{"compound": "trigonal Be₂C₂Ti", "space_group": "P-3m1, No. 164", "method": "r²SCAN", "shear modulus μ [GPa]": 231, "elastic modulus [GPa]": 521}
{"compound": "(1 1 1) monoclinic CsF₅O₂W surface", "space_group": "C2, No. 5", "method": "r2SCAN+rVV10", "surface energy σ [J/m²]": 0.21}
{"compound": "orthorhombic AlF₅Mn", "space_group": "Cmcm, No. 63", "method": "r2SCAN+U", "formation energy from the elements [eV/atom]": -3.47}
{"compound": "cubic Ru₂TaTi", "space_group": "Fm-3m, No. 225", "method": "GGA-PBEsol", "net spin moment [Bohr magnetons per atom]": 0.00}
{"compound": "(1 0 0) triclinic Cu₃In₆SiTe₁₃Tl surface", "space_group": "P1, No. 1", "method": "r2SCAN+rVV10", "surface energy σ [J/m²]": 0.45}
{"compound": "Na7CN2", "space_group": "C2/m", "method": "r²SCAN", "formation energy from the elements [eV/atom]": -0.26}
{"compound": "monoclinic Ga₁₉P₇Se₁₃", "space_group": "Cm, No. 8", "method": "r2SCAN+rVV10", "compression modulus [GPa]": 42}
{"compound": "orthorhombic Al₂Be₂O₅", "space_group": "Pna2₁, No. 33", "method": "r²SCAN", "formation energy from the elements [eV/atom]": -3.06}
{"compound": "Zr3TiN4", "space_group": "I4/mmm", "system": "(100) surface", "method": "r²SCAN", "surface energy σ [J/m²]": 1.50}
{"compound": "CuAu-I AlAs₂Ga", "method": "r2SCANh, of the electrons alone, at long wavelengths", "linear birefringence": 0.000, "n": 3.033}
{"compound": "AlPSe4", "space_group": "I-4", "method": "TASK", "theoretical Eg^dir − Eg (TASK) [eV]": 0.31}
{"compound": "InSb2Se4I", "space_group": "C2/m", "method": "r²SCAN", "net spin moment [Bohr magnetons per atom]": 0.00}
{"compound": "Cd2GaAsS2", "space_group": "P3m1", "system": "(11-20) surface", "method": "r2SCAN+rVV10", "ionization potential (IP) [eV]": 5.78}
{"compound": "(0 2 1) orthorhombic Be₄GeSi surface", "space_group": "Cmmm, No. 65", "method": "r²SCAN", "remark": "perhaps lowered by a distortion", "surface energy σ [J/m²]": 0.40}
{"compound": "FePdP", "space_group": "P4/nmm", "method": "r²SCAN", "D_calc [g/cm3]": 7.75, "cohesive energy (E_coh) [eV/atom]": 4.43, "Fermi-level density of states [per eV per atom]": 0.65}
{"compound": "monoclinic HfO₈Pb₃", "space_group": "C2/m, No. 12", "method": "HSE", "theoretical smallest direct gap [eV]": 1.71, "D_calc [g/cm3]": 9.51, "energy above the convex hull of competing phases [meV atom⁻¹]": 31}
{"compound": "triclinic Sc₂(CH₂O₂N)(OCN)(OH)₃F", "space_group": "P1, No. 1", "method": "HSE", "remark": "without LO-TO splitting", "highest phonon wavenumber at q = 0 (without LO–TO splitting) [cm^-1]": 3823}
{"compound": "trigonal Mg₇Na₅Sr₆", "space_group": "P-3m1, No. 164", "method": "r²SCAN", "net spin moment [Bohr magnetons per atom]": 0.00}
{"compound": "orthorhombic NO₂F (nitryl fluoride)", "space_group": "Cmc2₁, No. 36", "system": "(3 1 1) surface", "method": "r2SCAN+rVV10", "surface energy σ [J/m²]": 0.14}
{"compound": "Mn2TiO6", "space_group": "P42/mnm", "system": "temperature: 300", "method": "r2SCAN+U", "remark": "without scattering by spins", "lattice thermal conductivity along the most conductive direction at 300 K (BTE, r2SCAN+U) [W/m-K]": 33.45, "average lattice thermal conductivity of the isotopically pure crystal at 300 K (BTE, r2SCAN+U) [W/m-K]": 25.49, "κL along a at 300 K (BTE, r2SCAN+U) [W/m-K]": 21.21, "lattice contribution to the thermal conductivity along b at 300 K (Peierls–Boltzmann equation, r2SCAN with a Hubbard U correction) [W/m-K]": 21.21, "phonon thermal conductivity in the c direction at 300 K from the BTE with r2SCAN+U force constants [W/m-K]": 33.45}
{"compound": "tetragonal BaGe₂P₂", "space_group": "P4₂mc, No. 105", "system": "temperature: 300, bands: hse06, carriers: holes, doping: 19", "method": "AMSET without the carriers' screening of phonons (r2SCAN's bands fitted to HSE06's, with spin-orbit coupling)", "μh (AMSET, 300 K) [cm2/V·s]": 104, "hole drift mobility along the second-best axis at T = 300 K from AMSET [cm2/V·s]": 106, "relative contribution of polar optical phonons to hole scattering in the pure crystal at 300 K [%]": 100, "inverse hole lifetime due to polar phonons in the impurity-free crystal at 300 K [per ps]": 47.7, "AMSET carrier mobility at a p-type doping level of 10¹⁹ cm⁻³ and T = 300 K [cm2/V·s]": 77, "electrical conductivity σ computed with AMSET for 10¹⁹ cm⁻³ hole doping at 300 K [S/cm]": 124}
{"compound": "trigonal Cd₂GeSSeSn₂Te₃", "space_group": "P3m1, No. 156", "method": "r2SCANh, of the electrons alone, at long wavelengths", "linear birefringence": 0.637, "n": 3.748}
{"compound": "hexagonal B₄NbY", "space_group": "P6/mmm, No. 191", "method": "r²SCAN", "D_calc [g/cm3]": 5.98, "energy above the convex hull of competing phases [meV atom⁻¹]": -57, "cohesive energy (E_coh) [eV/atom]": 6.68, "Fermi-level density of states [per eV per atom]": 0.16}
{"compound": "KAuBiBr", "space_group": "C2/m", "method": "optB86b-vdW", "net spin moment [Bohr magnetons per atom]": 0.00}